With LAK on r2SCAN geometries, we obtain for an O atom (bonded to 1 In and 2 Ga; 2.27 Å from the defect) at interstitial H (charge +1; as a hydroxyl; nearest metals Ga at 2.5 Å, Ga at 2.5 Å, Ga at 2.7 Å, Ga at 2.8 Å and Ga at 3.1 Å) in amorphous In-Ga oxide (In:Ga = 1:5) (remark: such values missed their lab check; a learned potential made the glass) a nuclear quadrupole coupling constant C_Q of ¹⁷O of 4.36 MHz.
With r²SCAN, we obtain for O-site Cl in amorphous Ga-Zn mixed oxide ([Ga]:[Zn] = 5:1) (O site originally coordinated by three Ga at 1.83, 1.84 and 1.92 Å, Fermi level at the CBM, relative to ½Cl2 and ½O2) (remark: a learned potential made the glass; not checked against measurements; one site in one model) an energy required to form the defect in charge state +1 of 3.47 eV.
Calculations on the reaction Ru(tmm)(CO)3 → C7H5O3Ru* + H* (by C-H scission; Ru(tmm)(CO)3 = tricarbonyl(trimethylenemethane)ruthenium) at a full inhibitor layer of butylphosphonic acid (bound by BuPO3H2 → PC4H10O3* + ½ H2; 5.9 per nm²), less one molecule per cell, on bare Mo(110) (1.54 nm² cell, gas at 10 Pa) with transition-state theory on optB88-vdW//r2SCAN+rVV10 (remark: not checked against measurements; from a constrained structure, not a true saddle; the inhibitors move aside, over an unknown barrier; the reference layer relaxed to a lower form; with estimated vibrations) yield a log10 of the forward rate constant from the adsorbed state (s⁻¹) at 250 °C of -42.6.
Calculations on Ti substituting for Zr in a TiN(001)/monoclinic ZrO2(010)/TiN(001) stack carrying 5.5 extra O atoms per nm² (distance to the outermost electrode plane 3.1 Å, interface 1, in ZrO2 (monoclinic), coordination 7 O, sheet density 9.2×10¹³ cm⁻²) with GGA-PBEsol (remark: one site in one model; not checked against measurements) yield a formation energy at the electrode's Fermi level (against hcp Ti and hcp Zr) of 1.32 eV.
With RPBE on r2SCAN geometries, we obtain for an extra Cu atom in amorphous Ta50N32O18 (relaxed from the largest voids, mean over sites) (remark: not checked against measurements; a learned potential made the glass; the glass settled further at some sites) a solution energy referenced to bulk Cu of 1.29 eV.
Calculations on dissociative electron attachment to gas-phase MnH(CO) yielding H⁻ and Mn(CO) with CCSD(T)//ωB97X-D3(BJ) (remark: not checked against measurements; spin-contaminated; a ligand is only loosely held, with no true bond) yield a thermochemical threshold E_th(0 K) of 1.32 eV.
With DD-PBE0 on HSE06 geometries, we obtain for the F–P complex (F_O–P_Si) in quartz (SiO2) (No. 154) (charge -1, spin 1/2, about C1 symmetry, nucleus: P with 3 O at 1.62 to 1.74 Å and 1 Si at 2.47 Å, part of the defect and with the most spin) (remark: this charge is never the stable one) a spin-up minus spin-down electron count in the atom's Voronoi cell of 0.407 electrons.
Calculations on Heusler MgNi2In (r2SCAN lattice parameters and atomic positions) with r²SCAN yield an average Fermi velocity of 6.74 ×10⁵ m/s.
Calculations on clean anatase TiO2(101) with adsorbed NF3 (intact molecule, surface coverage 0.86 nm^-2) with r2SCAN+rVV10 (remark: at best metastable, as a reacted form is lower in r2SCAN+rVV10) yield a net Bader charge of the adsorbate of 0.01 e and a VL shift upon adsorption of -0.19 eV.
Calculations on [Ti(C4H3O5)(OH)(H2O)2] in water (distorted octahedral, singlet, ligand bound by 1 alcohol O and 2 carboxyl O; ligand, in any protonation state: L-malate) with B3LYP-D4/C-PCM with no outer waters yield a bond length from Ti to the ligand's alcohol O of 1.825 Å, a shortest distance from Ti to a coordinated carboxyl O atom of 1.937 Å, a Ti–O(ligand carboxyl) bond length (max.) of 2.060 Å, a Ti–OH bond length of 1.799 Å, a minimum Ti–O(H2O) bond distance of 2.130 Å and a maximum Ti–O distance to coordinated water of 2.155 Å.
With DD-PBE0 + transition-state theory with r2SCAN prefactors, we obtain for H_i in amorphous InGaZnO4 with a low mass density of 5.53 g/cm³ (168-atom model no. 5) (remark: a learned potential made the glass; the activation energy is too high, to judge by measurements) a log10 of the defect diffusivity in cm²/s, charge +1, 100 °C of -21.8, a log10 of the defect diffusivity in cm²/s, charge +1, 200 °C of -17.5, a log10 of the defect diffusivity in cm²/s, charge +1, 300 °C of -14.7 and a log10 of the defect diffusivity in cm²/s, charge +1, 400 °C of -12.8.
Calculations on the Br2/NiAl(110) adsorption system with a bare substrate (coverage 1.08 per nm², reacted: split into 2 × Br (on Al and Ni), 1 Br-Br bond opened) with r2SCAN+rVV10 yield a minimum Br-Ni distance between adsorbate Br and surface Ni of 2.54 Å and a minimum Br-Al distance between adsorbate Br and surface Al of 2.51 Å.
With r2SCAN + dilute-defect thermodynamics, we obtain for ScSi (Cmcm) (0.2 at.% excess Si) (remark: this method missed its lab check on diffusion in compounds; a lower path may exist) a total effective activation energy Q_c for diffusion parallel to the c axis by the Si antisite/vacancy defect pair at 300 °C, sum of formation and migration terms of 2.13 eV.
With HSE06 on r2SCAN+rVV10 geometries, we obtain for an m-ZrO2 (101) slab in vacuum (P21/c, 8 cation layers) (adsorbate-free) (remark: this method missed its lab check; the k-mesh can miss a band edge) a mean bulk-based ionization potential (IP) of the top and bottom surfaces of 6.86 eV.
Calculations on P substituting for Ni at the coincidence interface of NiAl(110) with Si-terminated 3C-SiC(111) (one solute atom per 1.16 nm², matched at 10:14 surface cells, rotated by 10.9°, SiC strained by 1.4% and -0.6%) with r²SCAN (remark: not checked against measurements; an idealized interface, with no sites tried inside the SiC; includes a transfer of charge that parted faces wouldn't have) yield a segregation energy at the SiC fracture surface relative to substitutional solute in bulk NiAl (negative if favourable) of -3.20 eV.
With ωB97M-V//ωB97X-D3(BJ), we obtain for the gas-phase EI fragmentation SiHFI + e⁻ → [SiHF]⁺ + I + 2e⁻ (remark: not checked against measurements) a thermochemical threshold E_th(0 K) of 11.14 eV.
Calculations on an m-HfO2 (-111) slab in vacuum (P21/c, 5 cation layers) (clean film held at -1.5% biaxial lattice strain) with r2SCAN+rVV10 (remark: this method missed its lab check) yield a percent change in the distance between cation planes 1 and 2 with respect to the bulk (counting inward from each surface and averaging the two) of 0.5 % and a percent change in the distance between cation planes 2 and 3 with respect to the bulk (counting inward from each surface and averaging the two) of 0.2 %.
With PBEsol ΔSCF on r2SCAN geometries, we obtain for the W–vacancy complex (W_Hf–V_Zr) in ordered Hf0.5Zr0.5O2 (No. 7) (polar orthorhombic phase, Hf and Zr in alternate (001) planes, charge -2, atom: W with 7 O at 1.78 to 2.58 Å, part of the defect) (remark: such values missed their lab check, which had only other elements) a W 4f core-level binding energy shift relative to substitutional W on the Hf site in charge state +2 of -0.77 eV.
With RPBE, we obtain for RuSi (No. 221) (tensile axis ∥ [111], all other σ_ij = 0) (remark: the same calculation in r2SCAN missed its lab check; in r2SCAN an instability sets in before the peak) an ideal tensile strength (first maximum of the true stress) of 18.5 GPa.
Calculations on NH2 on the Al/Ir-terminated (110) surface of IrAl with optB88-vdW//rev-vdW-DF2 (remark: the same calculation in rev-vdW-DF2 missed its lab check) yield an E_form using NH3 gas and H2 gas as references of -0.55 eV.
With CCSD(T)//ωB97X-D3(BJ), we obtain for the gas-phase dissociative electron attachment e⁻ + Si(nBu)F2 → Si(nBu)F⁻ + F (remark: not checked against measurements) a thermochemical threshold E_th(0 K) of 4.73 eV.
Calculations on the reaction C2H4(g) → C2H4* (addition to dangling bonds; one C atom bonds to the bare site) at a bare C atom on otherwise H-covered diamond(001)-2×1 (next to an H-covered C atom, in-plane cell area 1.01 nm²) with HSE06-D3(BJ)//r2SCAN+rVV10 (remark: not checked against measurements) yield an energy of adsorption before reaction, with negative values for bound states of -0.19 eV and a product energy referenced to the separated reactants of -1.19 eV.
Calculations on cyclo[CCCCHCHCH]* to CCHCHCHCC* over Al-terminated Al3Ti(110) with optB88-vdW//rev-vdW-DF2 (remark: not checked against measurements) yield a Δ_rE for separately adsorbed species of 0.53 eV.
Calculations on the gas-phase ion-pair formation e⁻ + SnH2(vinyl) → SnH2⁺ (as loosely held pieces) + C2H3⁻ + e⁻ with PBE0-D3(BJ)//ωB97X-D3(BJ) (remark: not checked against measurements) yield a thermochemical threshold E_th(0 K) of 9.32 eV.
With r2SCAN on r2SCAN+rVV10 geometries, we obtain for the reaction Si-O + H2O → Si-OH + H-O of one molecule with one Si-O bond in a-Zn2SiO4 (at a representative 1.62 Å Si–O bond, with the attacked Si coordinated by 4 O, and the leaving O by 1 Si and 2 Zn at 120° and 141° to that bond) (remark: barely checked against measurements; a learned potential made the glass; other bonds change too; probably about 0.2 eV too low, to judge by coupled cluster on molecules; the search is unsure in glasses with a metal; the highest of 2 saddles; includes the molecule's move from another atom, where it may react more easily; the attacked bond doesn't fully break) an activation energy relative to the molecule's lowest-energy state next to the bond of 0.55 eV.
Calculations on the solution-phase reaction H3PO4 + SiH(OSiH3)3 → Si(OSiH3)3(OP(O)(OH)2) + H2 (solvent: water) (undissociated solutes at 1 mol L⁻¹ in pure water, no explicit solvent molecules) with DLPNO-CCSD(T)/CBS//B3LYP-D4 plus ωB97M-V/SMD solvation (remark: checked against only a few measurements) yield a free-energy change ΔG from reactants to products at 25 °C of -77.9 kJ/mol.
Calculations on the dissociation of SnH3(SiH3) into SnH2(SiH3) and H in the gas phase with B2GP-PLYP-D3(BJ)//ωB97X-D3(BJ) (remark: not checked against measurements) yield a bond strength (BDE, 0 K) of 3.05 eV.
With r2SCAN+rVV10, we obtain for the reaction Al* + 3 F* + Hacac(g) → Al vacancy + AlF2(acac)(g) + HF(g) at a top Al atom (originally bonded to 5 F) on α-AlF3(01-12) at its fivefold site (1.92 nm² cell) (remark: this method missed its lab check on which materials etch) an overall reaction energy per removed atom of 4.50 eV.
With r²SCAN, we obtain for an O vacancy holding two H in amorphous In-Ga-Zn oxide (In:Ga:Zn = 1:1:4) (averaged over sites) (remark: a learned potential made the glass; not checked against measurements) a min. single-hop barrier (2 metal-bound H → 1 metal-bound H + OH, charge 0) of 1.51 eV and a lowest elementary-step migration energy of metal-bound H to another metal, charge 0 of 0.75 eV.
With PBEsol + non-self-consistent spin-orbit coupling on rescaled r2SCAN geometries, we obtain for a free-standing 1.17 nm thick (100) film of NbP (I41md) (7 atomic layers, 300 K, current along [001]) (remark: not checked against measurements; functionals differ widely on its moments; very sensitive to the Fermi level) a G_ball/W (ΔE_F = -0.2 eV) of 2.55 G₀/nm, a G_ball/W (ΔE_F = -0.1 eV) of 2.24 G₀/nm, a G_ball/W (ΔE_F = +0.1 eV) of 1.98 G₀/nm and a G_ball/W (ΔE_F = +0.2 eV) of 2.66 G₀/nm.
With r²SCAN, we obtain for an O atom (bonded to 2 In and 2 Zn; 3.59 Å from the defect) at an O vacancy holding one H (charge +1; as H on metal; the missing O was bonded to 1 In, 1 Ga and 1 Zn; nearest metals Ga at 1.8 Å, In at 2.1 Å, Zn at 2.4 Å, In at 3.2 Å and Zn at 3.3 Å) in amorphous InGaZnO_x (In/Ga/Zn molar ratio 4/2/3) (remark: such values missed their lab check; a learned potential made the glass) a nuclear quadrupole coupling constant C_Q of ¹⁷O of 2.50 MHz and an EFG asymmetry parameter η of 0.34.
Calculations on a substitutional Fe impurity at the Al site in α-Al2O3 (No. 167) (ground-state structure at each charge state q) with HSE (remark: the supercell may bias an open shell's anisotropy; not checked against measurements) yield a ΔE_f (q = 0) at a hydrostatic volume change ΔV/V_0 = -1.5% of 104 meV, a ΔE_f (q = 0) at a hydrostatic volume change ΔV/V_0 = +1.5% of -100 meV, a formation energy at -2% (001) biaxial strain relative to the unstrained crystal, q = 0 of 235 meV, a formation energy at +2% (001) biaxial strain relative to the unstrained crystal, q = 0 of -226 meV, a ΔE_form (-1% strain, uniaxial stress ∥ [100], q = 0, most stable orientation) of 40 meV and a ΔE_form (+1% strain, uniaxial stress ∥ [100], q = 0, most stable orientation) of -41 meV.